Computed values

Within r2SCAN, ZnGa5Al4 in No. 12 is found to have a wavelength (dip in reflectance) of 700 nm and a reflectance (dip in reflectance) of 80 %.
Within r2SCAN, TiV4Cr in P4/mmm is found to have a wavelength (dip in reflectance) of 580 nm and a reflectance (dip in reflectance) of 52 %.